DFT results

r2SCAN+D4 gives YBiTe3 (yttrium bismuth telluride) (#160) a bulk modulus of 27 GPa.
r2SCAN predicts that NaCl-type PaC has a bulk modulus of 180 GPa.
r2SCAN predicts that Y3SbO7 (#63) has a bulk modulus of 170 GPa.
r2SCAN predicts that Ti2AlN (titanium aluminum nitride) (#194) has a bulk modulus of 168 GPa. When it is measured, the bulk modulus is 169 GPa (MAX phase).
r2SCAN gives intermetallic NaNi4Cd8 (#139) a bulk modulus of 83 GPa.
r2SCAN predicts that Ti4ZnGa3 (Fmmm) has a bulk modulus of 127 GPa.
r2SCAN+rVV10 gives chalcopyrite BeSnAs2 a bulk modulus of 70 GPa.
r2SCAN predicts that ordered AgIn0.5Ga0.5Se2 (#82) has a bulk modulus of 54 GPa.